amorphous In-Ga oxide (In:Ga = 3:1), In atom (bonded to 5 O at 2.12 to 2.27 Å), defect-free, quenched sample 6 by r2SCAN with semicore states (remark: such values missed their lab check, which had only other elements; a learned potential made the glass) → ¹¹⁵In quadrupole coupling C_Q (eQV_zz/h) -130 MHz
O_C–H complex near the interface between SiO2 and the polar faces of 4H-SiC, 4.2 Å into the 4H-SiC from its (0001) silicon-face interface with SiO2 (interface 1) by TASK (remark: one site in one model; the same calculation in HSE06 missed its lab check) → +1/0 CTL referenced to the 4H-SiC VBM 2.65 eV, 0/-1 CTL referenced to the 4H-SiC VBM 2.48 eV
amorphous In-Zn-O with In:Zn = 1:3, Zn atom (bonded to 4 O at 1.98 to 2.04 Å), defect-free, melt-quenched sample 5 by LAK on r2SCAN geometries (remark: such values missed their lab check; a learned potential made the glass; the sign means little, as η is near 1) → ⁶⁷Zn quadrupole coupling constant (C_Q) -15.5 MHz
HI adsorbate on Al/Cu-terminated θ-phase CuAl2(101) by rev-vdW-DF2 (remark: some starts fell apart, so it may be short-lived) → ΔZPE_ads 0.02 eV, net QTAIM charge on the adsorbate -0.06 e, ΔWF on adsorption, 1.41 nm² per adsorbate -0.14 eV, highest harmonic vibrational frequency of the adsorbate 2052 cm-1
hydroxylated bixbyite Y2O3(111), with 3.1 bridging OH per nm², reaction O-H* + SiH3(NiPr2) → O-SiH3* + HNiPr2 (first ligand exchange), 1.94 nm² cell by RPBE//r2SCAN+rVV10 (remark: r2SCAN+rVV10 missed its lab check on barriers; a higher saddle may lie on the way) → activation barrier relative to the adsorbed state 0.78 eV, energy of the transition state above the separated reactants 1.10 eV, energy barrier of the reverse surface reaction, from adsorbed products 0.60 eV
GaN:Ca,Hf (16.7 and 16.7 cat%, respectively), layered hexagonal structure with the layers fixed flat, epitaxial constraint: wurtzite-phase (0001), biaxial strain -2%, single quasirandom configuration, Ga32Ca8Hf8N48 by HSE06 on r2SCAN+rVV10 geometries (remark: not checked against measurements) → highest occupied level with respect to that of the wurtzite film, using the anions for alignment -0.14 eV, lowest unoccupied eigenvalue with the wurtzite film's set to zero (anion alignment) -0.07 eV
N2H4 adsorbate on Ru(0001) with a preadsorbed chd density of 1.3 nm⁻², 1.59 nm² cell, chd: 1,3-cyclohexadiene by rev-vdW-DF2 (remark: this method missed its lab check on clean surfaces; the search may have missed a lower arrangement of the layer; the clean surface's cell may differ in width) → change in adsorption energy relative to the clean surface (positive = weaker binding) 0.37 eV
a single Hf adatom on Pd(100) by transition-state theory on r2SCAN+rVV10 with PBEsol's prefactor (remark: this method missed its lab check on barriers; the slab's magnetism may be an artefact) → surface-diffusion hop rate per path, lowest-barrier direction, 25 °C 1.6e-12 s⁻¹, surface-diffusion hop rate per path, lowest-barrier direction, 100 °C 1.1e-07 s⁻¹, surface-diffusion hop rate per path, lowest-barrier direction, 250 °C 0.039 s⁻¹, surface-diffusion hop rate per path, lowest-barrier direction, 400 °C 46 s⁻¹
Si(100)-(2×1), with one H on each dimer atom, etch step H2O2(g) → H2O (near the surface, with no covalent bond to it) + O (on the site's neighbour Si and a further Si), with the surface's Si-Si and As-Si parted (the first reaction of H2O2 near the Si-Si back bond of (*Si)2(*SiH)SiH; doped with As; As in place of a subsurface Si, two bonds from the site), 1.18 nm² cell by RPBE//r2SCAN+rVV10 (remark: not checked against measurements; a state is metallic, and so sensitive to the k-mesh) → energy of adsorption before reaction (negative = favourable) 0.14 eV
pristine Mo(211), recoil ejection of Mo from the surface, kick along the outward normal to Mo, 12 Mo-Mo bonds to the surface, 1.05 Å below the highest atom, 0.97 nm² cell at 0 K, one trajectory at 9.333 eV recoil by r2SCAN molecular dynamics → magnetisation integrated within the Mo's atomic spheres at t = 13.67 fs 0.00 μ_B, magnetisation integrated within the Mo's atomic spheres at t = 25.2 fs 0.00 μ_B, magnetisation integrated within the Mo's atomic spheres at t = 40.13 fs 1.47 μ_B, magnetisation integrated within the Mo's atomic spheres at t = 53.23 fs 2.14 μ_B, magnetisation integrated within the Mo's atomic spheres at t = 70.12 fs 3.18 μ_B, magnetisation integrated within the Mo's atomic spheres at t = 89.11 fs 3.82 μ_B
amorphous multicomponent oxide with In, Ga and Zn cations in a mole ratio of 2:1:3, H atom (neighbours Zn at 1.61 Å (which has 3 O), Zn at 1.80 Å (3 O); nearest O at 2.65 and 2.66 Å) at an O vacancy holding one H (charge -1; as H on metal; the missing O was bonded to 2 In and 2 Zn; nearest metals Zn at 1.5 Å, In at 1.7 Å, Zn at 2.1 Å, In at 2.5 Å and In at 3.5 Å) by r2SCAN (remark: such values missed their lab check, which had only other elements; a learned potential made the glass; it may ionize in a larger cell; metals trap two of the electrons, and in HSE06 such forms are almost never as stable as charge +1) → C_Q(²H) 0.055 MHz, asymmetry η_Q of the quadrupole coupling tensor 0.51
bare Ta(110) surface, Cl atom (bonded to Mo) of intact adsorbed MoCl5, adsorbed at an areal density of 0.81/nm² by RPBE ΔSCF on r2SCAN+rVV10 geometries (remark: its lab check passed, but had no case like this; at best metastable, as a reacted form is lower; a charge-transfer final state, so the main line may lie higher) → E_B(Cl 2p3/2) (E_F = 0, calibrated to one experimental line) 197.45 eV
Ta(NMe2)5 adsorbed on GaN(0001), with NH2 on three in four of the top Ga atoms and NH3 on the rest, associative (non-dissociative) adsorption at 0.95 nm⁻² by r2SCAN+rVV10 (remark: the slab has an unscreened polarization field) → net atoms-in-molecules (Bader) charge on the adsorbate -0.01 e, vacuum level shift ΔE_vac due to adsorption -0.31 eV
bare Co(0001) surface, C atom (bonded to 2 H, O and C) of intact adsorbed BuOH, adsorbed at an areal density of 1.19/nm² by r2SCAN ΔSCF on r2SCAN+rVV10 geometries (remark: not checked against measurements) → core-level C 1s binding-energy shift (relative to C bonded to 2 H, O and C in gaseous BuOH, after adding the adsorbate-free surface's work function) -0.62 eV, initial-state part of the C 1s shift (relative to C bonded to 2 H, O and C in gaseous BuOH, after adding the adsorbate-free surface's work function) 1.58 eV, final-state (screening) part of the C 1s shift (relative to C bonded to 2 H, O and C in gaseous BuOH, after adding the adsorbate-free surface's work function) -2.20 eV
c-BN, substitutional Cu on the B site, charge 0, spin 1, about C2v symmetry, nucleus: N with 4 B at 1.55 to 1.57 Å, 4.02 Å from the atom with the most spin, mean of 4 alike by r2SCAN on HSE06 geometries (remark: in a test radical the isotropic part was over 25% off the all-electron value) → a_iso(¹⁴N) 2.54 MHz, nitrogen-14 anisotropic hyperfine parameter (A∥ − a)/2 0.89 MHz
the reaction acac* + CH3OH* → Hacac* + CH3O* on Ir(100), Hacac: acetylacetone (enol), acac: acetylacetonate by optB88-vdW//rev-vdW-DF2 (remark: the same calculation in rev-vdW-DF2 missed its lab check; close to its periodic image, so may depend on the cell's size) → reaction barrier referenced to the separately adsorbed reactants 0.47 eV